| crystal | case | theory | result |
|---|---|---|---|
| aqueous [ZnBr2(H2O)2] | tetrahedral, singlet | B3LYP-D4/C-PCM with no outer waters | O–H bond length for the most positively charged H 0.973 Å; zero-point vibrational energy 132.5 kJ/mol; ligancy of Zn 4 |
| [Ru(C2H7NO)2(H2O)2]²⁺(aq) | octahedral, singlet, ligand bound by 2 alcohol OH and 2 amine N, protonated at coordinated alcohol O ×2; ligand, in any protonation state: ethanolamine | B3LYP-D4/C-PCM with no outer waters | O–H bond length for the most positively charged H 0.971 Å; zero-point vibrational energy 670.9 kJ/mol; ligancy of Ru 6 |
| [Ir(C2H4NO2)(H2O)4]²⁺(aq) | octahedral, singlet, ligand bound by 1 amine N and 1 carboxyl O; ligand, in any protonation state: glycinate | B3LYP-D4/C-PCM with no outer waters | O–H bond length for the most positively charged H 0.975 Å; zero-point vibrational energy 462.3 kJ/mol; ligancy of Ir 6 |
| [Zn(C3H4N2)3(H2O)3]²⁺(aq) | octahedral, singlet, ligand bound by 3 ring N, protonated at ring N ×3; ligand, in any protonation state: imidazole | B3LYP-D4/C-PCM with no outer waters | O–H bond length for the most positively charged H 0.971 Å; zero-point vibrational energy 766.8 kJ/mol; ligancy of Zn 6 |
| aqueous [VF2(OH)2(H2O)2]⁻ | distorted octahedral, triplet | B3LYP-D4/C-PCM with no outer waters | O–H bond length for the most positively charged H 0.971 Å; zero-point vibrational energy 202.8 kJ/mol; ligancy of V 6 |
| [Zr(C2H4NO2)(OH)2(H2O)3]⁺ dissolved in water | pentagonal bipyramidal, singlet, ligand bound by 1 amine N and 1 carboxyl O; ligand, in any protonation state: glycinate | B3LYP-D4/C-PCM with no outer waters | O–H bond length for the most positively charged H 0.971 Å; zero-point vibrational energy 442.7 kJ/mol; ligancy of Zr 7 |
| aqueous [Mn(C2H5O7P2)(OH)(H2O)3]⁻ ion | octahedral, quintet, ligand bound by 2 phosphoryl O, protonated at alcohol O and phosphoryl O; ligand, in any protonation state: 1-hydroxyethane-1,1-diphosphonate | B3LYP-D4/C-PCM with no outer waters | O–H bond length for the most positively charged H 0.972 Å; zero-point vibrational energy 484.7 kJ/mol; ligancy of Mn 6 |
| [Sc(C4H5O6)(H2O)6]²⁺(aq) | dodecahedral, singlet, ligand bound by 1 alcohol OH and 1 carboxyl O, protonated at alcohol O, carboxyl O and coordinated alcohol O; ligand, in any protonation state: L-tartrate | B3LYP-D4/C-PCM with no outer waters | O–H bond length for the most positively charged H 0.970 Å; zero-point vibrational energy 670.1 kJ/mol; ligancy of Sc 8 |
| aqueous [AsO(C2O4)(OH)]²⁻ | distorted seesaw, singlet, ligand bound by 2 carboxyl O; ligand, in any protonation state: oxalate | B3LYP-D4/C-PCM with no outer waters | O–H bond length for the most positively charged H 0.974 Å; zero-point vibrational energy 106.7 kJ/mol; ligancy of As 4 |
| uncharged aqueous species [WO(C6H4O2)(C6H5O2)2] | distorted octahedral, singlet, ligand bound by 4 phenolic O and 1 phenolic OH, protonated at coordinated phenolic O and phenolic O; ligand, in any protonation state: catecholate | B3LYP-D4/C-PCM with no outer waters | O–H bond length for the most positively charged H 0.972 Å; zero-point vibrational energy 758.3 kJ/mol; ligancy of W 6 |
| [LaBr(H2O)7]²⁺(aq) | eight-coordinate square antiprism, spin singlet | B3LYP-D4/C-PCM with no outer waters | O–H bond length for the most positively charged H 0.970 Å; zero-point vibrational energy 434.1 kJ/mol; ligancy of La 8 |
| uncharged aqueous species [Mg(C5H7O2)(OH)(H2O)3] | octahedral, singlet, ligand bound by 2 carbonyl O; ligand, in any protonation state: acetylacetonate | B3LYP-D4/C-PCM with no outer waters | O–H bond length for the most positively charged H 0.970 Å; zero-point vibrational energy 512.2 kJ/mol; ligancy of Mg 6 |